{"compound": "MnCoSn₄", "space_group": "I4/m, no. 87", "method": "DFT-r2SCAN", "electron occupation of the 3d subshell per manganese atom": 5.6, "occupied Mn 3d band centre relative to EF [eV]": -3.23, "electron occupation of the 3d subshell per cobalt atom": 8.0, "occupied Co 3d band centre relative to EF [eV]": -2.06, "electron occupation of the 5s subshell per tin atom": 1.5, "occupied Sn 5s band centre relative to EF [eV]": -7.42}
{"compound": "MnPdCu₁₄", "space_group": "Amm2, no. 38", "method": "DFT-r2SCAN", "V/N [Å³/atom]": 11.9}